SnSeS, sheet | r2SCAN (remark: doubtful: the cell and its end members may not have kept one structure) | alloy formation energy referenced to the corresponding SnS2 and SnSe2 sheets 6.624 meV/atom